formula & symmetry & system & theory & remark & result & measured \\
\hline
PdPt$_3$Al$_8$ & Pm$\bar{3}$m & - & GGA-PBEsol & - & transverse speed of sound in a polycrystal 2.105 km/s; elastic Debye temperature 275.2 K & - \\
Cd$_3$ZnS$_2$Te$_2$ & R3m & - & BEEF-vdW & - & volume 30.0 Å³/atom & - \\
La$_2$Rh$_3$Al & R$\bar{3}$m & - & HSE06 hybrid DFT & doubtful: it includes the strain energy of another functional's geometry & formation energy -1.03 eV/atom & - \\
cubic BP & - & +3% shear strain between [001] and [110] & r2SCAN meta-GGA & - & lowest optical phonon at the zone centre (negative if imaginary) 802.0 cm⁻¹; mean lattice thermal conductivity at 300 K 459.1 W/(m K); mean lattice thermal conductivity at 300 K with a single isotope of each element 512.6 W/(m K) & unstrained BP (zincblende, F-43m): thermal conductivity = 460 W/(m K) \\
ScGaAl$_2$O$_6$ & R3m & - & GGA-PBEsol & - & bulk modulus 207 GPa & - \\
FeAuF6 & R-3 & - & r2SCAN meta-GGA & - & formation energy -1.81 eV/atom & - \\
AlBPSb & P3m1 & -1% biaxial strain in the (0001) plane & GGA-PBEsol & - & energy relative to the unstrained cell 2.735 meV/atom; mean in-plane stress, positive in tension -2.295 GPa & - \\
β-Ge$_3$N$_4$ & P6$_3$/m & - & PET-MAD-S 1.6 (machine-learned potential) & - & mean lattice thermal conductivity at 300 K 55.28 W/(m K); lattice thermal conductivity across the c axis at 300 K 33.19 W/(m K); lattice thermal conductivity along the c axis at 300 K 99.45 W/(m K); mean lattice thermal conductivity at 300 K with a single isotope of each element 64.50 W/(m K) & - \\